{"compound": "silicon (100)-(2×1) with a single chlorine on each dimer atom", "system": "etch step Cl(g) → Cl (on the site's own Si), with the surface's Ge-Si (the named bond) parted (the first reaction of Cl• near the Si-Ge back bond of (*Ge)(*Si)SiCl2; once the site has reacted with 1 Cl2; Ge in place of one of the site's Si neighbours), periodic surface cell, 1.18 nm² in area", "method": "HSE06-D3(BJ)//r2SCAN+rVV10 with a ωB97M-V cluster correction", "remark": "not checked against measurements; includes the strain of a crowded layer; the path was followed in a higher electronic state; without the halogen atom's spin-orbit coupling", "reaction energy relative to the separated reactants [eV]": -2.73}
{"compound": "surface reaction (CH3)2NNH2(ads) + O(ads) → CH3N(CH2)NH2(ads) + OH(ads) on Ru(0001)", "method": "RPBE//rev-vdW-DF2", "remark": "not checked against measurements", "ΔEr (each adsorbed species calculated separately) [eV]": 0.36}